DFT results

We ran RPBE on Zr diffusion along the Σ13 (320)[001] symmetric tilt grain boundary in fcc Cu (remark: the same calculation in r2SCAN missed its lab check) and found that its E$_{seg}$ relative to the most stable bulk Cu site (negative = bound) is -1.04 eV. When N diffusion along the coincidence interface of Cu(111) with Ta-terminated WC-type TaN(0001) (matched at 4:3 surface cells, rotated by 30°, TaN strained by -0.6% and -0.6%) is calculated with DFT-PBEsol (remark: the same calculation in r2SCAN missed its lab check; an idealized interface), the E$_{seg}$ relative to the most stable bulk Cu site (negative = bound) is -2.71 eV. We ran RPBE on Pd diffusing along the Cu(111)/TiN(111) CSL interface (Ti termination) (4:3 supercell match, relative rotation 30°, with the strain (-2.4% and -2.4%) applied to TiN) (remark: the same calculation in r2SCAN missed its lab check; an idealized interface; may depend on the cell's width) and found that its E$_{seg}$ relative to the most stable bulk Cu site (negative = bound) is -0.26 eV.